bare α-Al2O3(0001), surface Al atom (bonded to 3 O, and to Cl of the adsorbate; 0.5 Å above the adsorbate-free surface's top heavy atom; one of 2 alike) beside reacted SiCl2 (split into Si (on O) and 2 × Cl (on Al)), coverage 0.73 per nm² | r2SCAN on r2SCAN+rVV10 geometries (remark: other products may be lower) | Bader charge of Al (ground state) 2.46 e | Bader charge of Al (with the core hole, counting its charge) 2.88 e